Computed values

Formula; Symmetry; System; Theory; Result
pyrochlore calcium pyroniobate; -; scandium on the niobium site (Sc(Nb)), 1 in 8; r2SCAN+D3(BJ); "total spin magnetic moment of the cell 2 Bohr magnetons; maximum spin magnetic moment on a single atom 0.437 Bohr magnetons"
1T-niobium(IV) selenide; P-3m1, #164; scandium on the niobium site (Sc(Nb)), 11.1% Sc; r2SCAN+D3(BJ); "unit-cell edge length a 3.524 angstrom; length of lattice vector c 6.207 angstrom; mean dopant-site bond length (CN = 6) 2.641 angstrom; relative change in volume per atom 1.711 %"
SrLaAu3; Cmcm, #63; (001) surface plane, 6.9 Å film; WC; electron work function 2.66 eV
CuBC4N4; P-43m; Hg substituting for Cu, 1 in 4; HSE06; "computed energy gap between occupied and unoccupied states 1.613 eV; total spin magnetic moment of the cell 1 Bohr magnetons; maximum spin magnetic moment on a single atom 0.499 Bohr magnetons"